Calculated properties

## Ruddlesden-Popper Ba2ZrO4 [I4/mmm], interstitial N
r²SCAN, against HSE06's band edges results
donor depth below E_c: 2.54 eV
acceptor level position above E_v: 2.84 eV
depth of the defect's deepest level from the nearer band edge: 2.07 eV